CoGa2O4 [Fd-3m] by r2SCAN+U, with HSE06's ε∞ -> highest phonon frequency at Γ with the non-analytical term correction 712 cm-1